Calculated properties

reaction Al(acac)I* → AlI* + acac* on Al-terminated θ-CuAl2(001), acac: acetylacetonate | r2SCAN+rVV10//rev-vdW-DF2 (remark: this method puts whole depositions too far uphill; the surface itself rearranges) | reaction energy for separately adsorbed reactants and products: 0.54 eV
AlI on the Al-terminated (110) surface of Al3Ti | r2SCAN+rVV10//rev-vdW-DF2 (remark: the same calculation in rev-vdW-DF2 missed its lab check) | adsorption energy (negative values indicate binding): -2.63 eV | formation energy, ΔE_form, using solid Al, HI gas and H2 gas as references: -1.78 eV
lithium tantalate (LiTaO3) [R3c, no. 161], LiNbO3-type structure, in shear on (01-12) along [01-1-1], other stresses relaxed | r2SCAN | length of the most stretched Li–O bond at 14% shear strain: 2.214 Å | length of the most stretched Li–O bond at 14.9% shear strain: 2.231 Å | length of the most stretched Li–O bond at 15.8% shear strain: 2.248 Å
a-Al2O3 with an OH site density of 7.2 sites/nm², inhibitor layer of 1-hexyne (bound by BuCCH + H* → C6H11*), 1.11 nm² cell | HSE06-D3(BJ)//r2SCAN+rVV10 (remark: r2SCAN+rVV10 missed its lab check on layers' densities and losses; one patch of a glass that a learned potential made; sensitive to the site; the slab has a lower form; this layer may not form) | saturation uptake per unit area, until sites run out or further molecules gain over 0.6 eV less than the first: 3.6 molecules per nm²
aluminum (Al) [Fm-3m, no. 225], suspended 0.76 nm diameter [110]-oriented nanowire, 8 atoms per repeat | RPBE on rescaled r2SCAN geometries (remark: not checked against measurements) | energy ΔE above the bulk crystalline phase (T = 0 K): 0.489 eV per atom | surface excess energy based on nominal area at 0 K: 0.90 J/m2
reaction ScI* → Sc* + I* on Al/Sc-terminated Al3Sc(111) precovered with 13.8 Al per nm², 1.16 nm² cell | optB88-vdW//rev-vdW-DF2 (remark: this method puts whole depositions too far uphill) | reaction energy for separately adsorbed reactants and products: 1.10 eV
single added Al atom in borophosphosilicate glass of composition B:P:Si = 3:2:14, charge +2, Fermi level at mid-gap, mean over cells' lowest sites | DD-PBE0 on r2SCAN geometries (remark: not checked against measurements; the glass is a bond-switching model; charge or spin leaves the guest in some cells) | solution energy relative to an isolated Al atom: -3.77 eV
CH3CH2CH2 adsorbed on Mo(321) | rev-vdW-DF2 | nearest surface Mo distance from adsorbate C: 2.26 Å | nearest surface Mo distance from adsorbate H: 1.98 Å | longest C-C bond length in the adsorbate: 1.53 Å | d(C–H) in the adsorbate: 1.18 Å
amorphous InGaZnO4 quenched at 270 K/ps, H atom (of a hydroxyl; nearest O at 0.977 and 1.92 Å; its O has Zn at 2.09 Å (which has 4 O), In at 2.28 Å (6 O), In at 2.52 Å (6 O)) at interstitial H (charge +1; as a hydroxyl; nearest metals Zn at 2.4 Å, Zn at 2.6 Å, In at 2.7 Å, Ga at 3.0 Å and In at 3.0 Å) | LAK on r2SCAN geometries (remark: such values missed their lab check, which had only other elements; a learned potential made the glass; includes a lasting rearrangement of the glass) | quadrupolar coupling C_Q(²H): 0.260 MHz | EFG asymmetry parameter η: 0.07
Al in place of one Si atom 4.1 Å below the Si-terminated NbSi2(10-12) surface | rev-vdW-DF2 | vertical position of Al above the clean surface's outermost atoms: -4.10 Å | Al off-centering distance: 0.04 Å | nearest-neighbor Al–Si distance: 2.57 Å | nearest-neighbor Al–Nb distance: 2.67 Å | partial charge on Al from Bader analysis: 1.11 e | maximum host-atom displacement: 0.11 Å
short-circuited thin-film capacitor of (001)-oriented P4mm BaTiO3 contacted by the SrO planes of two SrRuO3(001) electrodes, 17 cation planes thick, ending in TiO2, cubic perovskite SrRuO3 strained to fit the film, abrupt single-domain model, with Hf in place of all the outermost cations at its top interface, polarized away from the top interface, planes counted from the interface that the polarization points away from | r2SCAN+rVV10 (remark: not checked against measurements) | layer-averaged cation Bader charge (cation layer 1): 2.58 e | layer-averaged cation Bader charge (cation layer 2): 1.54 e | layer-averaged cation Bader charge (cation layer 3): 2.30 e | layer-averaged cation Bader charge (cation layer 4): 1.56 e | layer-averaged cation Bader charge (cation layer 5): 2.30 e | layer-averaged cation Bader charge (cation layer 6): 1.56 e
non-crystalline In–Ga–Zn oxide with [In]:[Ga]:[Zn] = 5:1:3, O atom (bonded to 1 Ga and 2 Zn at 1.81 to 1.93 Å), defect-free, quenched sample 2 | HSE06 on r2SCAN geometries (remark: such values missed their lab check; a learned potential made the glass) | ¹⁷O quadrupole coupling constant (C_Q): 3.41 MHz
vapor-phase conversion of NbCl5 to Nb((CH3)3CNH)Cl4 by protonolysis with (CH3)3CNH2 (byproduct HCl) | ωB97X-D3(BJ) | activation entropy ΔS‡ at 298 K and 1 bar for the singlet pathway from isolated reactants: -175.4 J/(mol K) | ΔE_ZPE (singlet TS minus separated reactants): -9.5 kJ mol⁻¹
gaseous LuBr, name: lutetium monobromide | ωB97M-V//ωB97X-D3(BJ) | Lu 6s weight in the hole orbital created by vertical ionization: 83 % | Br 4p weight in the hole orbital created by vertical ionization: 5 % | Lu 5d weight in the hole orbital created by vertical ionization: 4 % | proportion of the orbital vacated on vertical ionisation lying outside the occupied shells of the free atoms: 6 % | root-mean-square orbital radius r_rms of the electron removed by vertical ionization: 2.1 Å
amorphous Ga2O3, Ga atom (bonded to 4 O at 1.85 to 1.89 Å), defect-free, quenched sample 3 | r2SCAN with semicore states (remark: such values missed their lab check; a learned potential made the glass) | ⁷¹Ga quadrupolar coupling constant C_Q: 2.2 MHz
titanium nitride (TiN) [Fm-3m, no. 225], S interstitial defect, most stable site, S takes a site of N and pushes that atom out, S next to 6 Ti and 6 N, host N displaced off the lattice sites, S taken from H2S with release of H2 | r2SCAN (remark: not checked against measurements; the small cell strains the interstitial, raising its energy) | energy of solution ΔE_sol (ZPE not included): 7.55 eV | E_sol (with ZPE): 7.49 eV